Calculated properties

formula; symmetry; case; functional; remark; result
BaCoRhGe2; I-4m2; -; PBEsol; without LO-TO splitting; highest zone-center phonon frequency 289 cm-1
PbSeS; Pmn21; -; PET-OMat-S (machine-learned potential); doubtful: the cell and its end members may not have kept one structure; energy of mixing from PbSe2 and PbS2 in the Pnnm structure 10.57 meV/atom
K2NaInI4; P2/m; -; LDA; doubtful: it includes the strain energy of another functional's geometry; formation energy -1.37 eV/atom
KBrCl2; P63/mmc; -; PBEsol; -; static dielectric constant 6.0
ordered GeS0.4Se0.6; R-3m; -; BLYP; doubtful: so small a gap may close between the k-points; calculated band gap 0.03 eV
MgZn5S4Se2; P3m1; -; MACE-MPA-0 (machine-learned potential); -; volume 21.9 Å³/atom
HfSe2IBr; C2; -; LDA; doubtful: it includes the strain energy of another functional's geometry; formation energy -1.15 eV/atom
Ti3Fe; Immm; -; RPA@r2SCAN; -; formation energy -0.12 eV/atom
half-Heusler TiIrSb; -; -; AM05; -; "hole mass (harmonic mean over directions) 0.581 m_e; shear modulus (Hill average) 69.28 GPa; Young's modulus (Hill average) 183.4 GPa; elastic constant C11 255.7 GPa; elastic constant C12 132.8 GPa"
H2HgNCl; Pmma; +1% strain along [010], no Poisson relaxation; SCAN+rVV10; -; "energy relative to the unstrained cell 0.247 meV/atom; uniaxial stress, positive in tension 0.549 GPa"
MgHfN2; I41/amd; -; optB88-vdW; -; calculated band gap 0.88 eV
Ga4AlBN6; R3; uniaxial [0001] strain of +2%; PBEsol+D3(BJ); -; calculated band gap 2.51 eV
Ca6SnS8; Fm-3m; -; MS-B86bl; -; mean electron effective mass 0.41 m_e
BaPbI; R-3m; -; SOGGA; -; calculated band gap 0.00 eV
CsKRb2Te2; P-3m1; -; PET-OMAD-S+D3(BJ) (machine-learned potential); -; "elastic constant C44 9.33 GPa; Poisson's ratio (Hill average) 0.277; longitudinal speed of sound in a polycrystal 2.619 km/s; transverse speed of sound in a polycrystal 1.455 km/s; elastic Debye temperature 143.9 K"
Ta2VRh; P4/mmm; -; HSE06; -; calculated band gap 0.00 eV